TaNb4C4 (001) (I4/m)
functional: r2SCAN
electron work function: 3.73 eV

ZnBeGe2N4 (I-4), Ni_i
functional: r2SCAN
remark: with the framework broken
E_b of one added Ni atom: -4.31 eV

AsSe2 (C2/m)
functional: HSE06
calculated min. direct gap: 0.99 eV
calculated fundamental gap including spin–orbit effects: 0.94 eV

Bi2Ga2Te5 (P-3m1)
functional: LDA
calculated electronic band gap: 0.00 eV